When Si solute at the Σ17 (530)[001] symmetrical tilt GB in bcc Mo (preferred interstitial site, areal solute density 1/0.87 nm⁻²) is calculated with DFT (r2SCAN) (remark: this method missed its lab check), the segregation energy ΔE_seg from a bulk Mo substitutional site (negative if bound) is -0.43 eV.